Calculations on a Ga atom occupying a Zn lattice site in CaZnIn [P31m, No. 157] (1 in every 9 substituted) with r2SCAN+rVV10 yield a density of states within about 0.4 eV of the Fermi energy of 0.496 states/eV per atom.

With DFT-r2SCAN, we obtain for a Br atom occupying a Se lattice site in Cd$_{2}$Hg$_{2}$SeTe$_{3}$ [Pm, No. 6] (16.7% Br substitution) a cell parameter a of 7.902 Å, a b-axis length of 4.631 Å, a c-axis lattice parameter of 7.973 Å, an average distance from the dopant site to its 4 nearest neighbors of 3.138 Å and a change in average atomic volume of 1.554 %.